Calculated properties

formula, space group, system, functional, remark, result, experiment
Ag, -, -, DFT (PBE), -, density of electronic states g(E) within roughly 0.4 eV on either side of the Fermi level 0.288 states/eV per atom; GH 29.55 GPa; Hill Young's modulus EH 80.21 GPa; elastic stiffness coefficient c11 115.0 GPa; elastic stiffness coefficient c12 82.86 GPa; elastic stiffness coefficient c44 44.40 GPa, "shear modulus = 28 GPa (fcc), Young's modulus = 75.8 GPa (fcc, average), C11 = 120 GPa (fcc, single crystal, 298 K), C12 = 93.4 GPa (single crystal, 293 K), C44 = 43.7 GPa (single crystal, 293 K, isothermal)"
TiWCN, "P3m1, No. 156", "Ti-site Zr (Zr_Ti), 25% Zr-doped", DFT (PBE), -, density of electronic states g(E) within roughly 0.4 eV on either side of the Fermi level 0.305 states/eV per atom; spin polarization near the Fermi level -7.05 %; net spin magnetisation per cell 3.354 Bohr magnetons; largest local spin magnetic moment μ_spin 0.634 Bohr magnetons, -
YCo2Ge2, "I4/mmm, No. 139", "Ge-site In (In_Ge), 1 of 10 replaced", r2SCAN meta-GGA, "doubtful: the average over energy may be far from the value at the Fermi level itself, and can even change the other way", density of electronic states g(E) within roughly 0.4 eV on either side of the Fermi level 0.573 states/eV per atom, -
TaWN2, "Pmm2, No. 25", "neutral W vacancy defect (Vac_W), 32-atom supercell", optB86b-vdW, -, density of electronic states g(E) within roughly 0.4 eV on either side of the Fermi level 0.234 states/eV per atom, -
Ta4Nb4C5P3, Cm, -, DFT (PBEsol), -, density of electronic states g(E) within roughly 0.4 eV on either side of the Fermi level 0.647 states/eV per atom; formation energy referenced to the Pmm2 phases of TaNbP2 and TaNbC2 203.2 meV/atom, -
WTiIr2O8, "Immm, No. 71", "neutral Ir vacancy defect (Vac_Ir), 24-atom supercell", r2SCAN meta-GGA, -, density of electronic states g(E) within roughly 0.4 eV on either side of the Fermi level 0.346 states/eV per atom, -
orthorhombic PtSi, "Pnma, No. 62", "neutral Si-on-Pt antisite (Si_Pt), 32-atom supercell", DFT (PBE), -, density of electronic states g(E) within roughly 0.4 eV on either side of the Fermi level 0.297 states/eV per atom, -
CoCuAl3, "P3m1, No. 156", "Cu-site Pt (Pt_Cu), 1 of 6 replaced", DFT (PBE), -, density of electronic states g(E) within roughly 0.4 eV on either side of the Fermi level 0.336 states/eV per atom, -
MgZnSe2, P4/mmm, "As substituting for Se (next to 4 Mg and 2 Zn), 1 in 16", DFT (PBEsol), -, density of electronic states g(E) within roughly 0.4 eV on either side of the Fermi level 0.229 states/eV per atom, -
HfCoNiSi2, C2/m, -, vdW-DF-cx, -, density of electronic states g(E) within roughly 0.4 eV on either side of the Fermi level 0.621 states/eV per atom, -
PtBi2, P31m, "Sn substituting for Bi (site 2 of 3), 1 in 18", r2SCAN meta-GGA, -, density of electronic states g(E) within roughly 0.4 eV on either side of the Fermi level 0.389 states/eV per atom, -
Th2Cu, "I4/mcm, No. 140", -, DFT-LDA, -, density of electronic states g(E) within roughly 0.4 eV on either side of the Fermi level 1.187 states/eV per atom, -
ordered NiAs0.5Sb0.5, "P-6m2, No. 187", -, DFT (PBEsol), -, density of electronic states g(E) within roughly 0.4 eV on either side of the Fermi level 0.602 states/eV per atom, -
TaW2ZrSeS7, Pm, -, DFT-LDA, -, density of electronic states g(E) within roughly 0.4 eV on either side of the Fermi level 0.479 states/eV per atom, -
SnGeSi, P3m1, "Ga substituting for Sn (next to 3 Ge and 1 Si), 25% Ga", DFT (PBE), -, density of electronic states g(E) within roughly 0.4 eV on either side of the Fermi level 0.191 states/eV per atom, -
ZrNbCN, "R3m, No. 160", "neutral Zr-on-Nb antisite (Zr_Nb), 28-atom supercell", DFT-LDA, -, density of electronic states g(E) within roughly 0.4 eV on either side of the Fermi level 0.305 states/eV per atom, -
ZnAl2, "P-3m1, No. 164", -, PBE+D3, -, density of electronic states g(E) within roughly 0.4 eV on either side of the Fermi level 0.378 states/eV per atom, -
W2Mo2SeTe7, Pm, "neutral W vacancy (next to 1 Se, 5 Te and 2 W), 24-atom cell", rVV10, -, density of electronic states g(E) within roughly 0.4 eV on either side of the Fermi level 0.477 states/eV per atom, -
Mn3InC, "Pm-3m, No. 221", -, r2SCAN meta-GGA, -, density of electronic states g(E) within roughly 0.4 eV on either side of the Fermi level 0.472 states/eV per atom; spin polarization near the Fermi level -42.10 %; largest local spin magnetic moment μ_spin 3.427 Bohr magnetons, -
TiTaSi4, "F222, No. 22", "Ta-site Sc (Sc_Ta), 16.7% Sc-doped", DFT (PBEsol), -, density of electronic states g(E) within roughly 0.4 eV on either side of the Fermi level 0.273 states/eV per atom, -
Mo3Ir, Pm-3n, -, PBEsol+SOC, -, density of electronic states g(E) within roughly 0.4 eV on either side of the Fermi level 1.100 states/eV per atom, -
alpha-Sn, -, -, DFT (PBEsol), -, density of electronic states g(E) within roughly 0.4 eV on either side of the Fermi level 0.087 states/eV per atom, -
La2CuAl7, "P4mm, No. 99", "La-site Ba (Ba_La) (next to 16 Al), 25% Ba-doped", r2SCAN meta-GGA, -, density of electronic states g(E) within roughly 0.4 eV on either side of the Fermi level 0.297 states/eV per atom, -
Cu2Sb, P4/nmm, "Ni substituting for Cu (12-fold site), under -1.5% of biaxial strain in the (001) plane, 1 in 16", vdW-DF-cx, -, density of electronic states g(E) within roughly 0.4 eV on either side of the Fermi level 0.320 states/eV per atom, -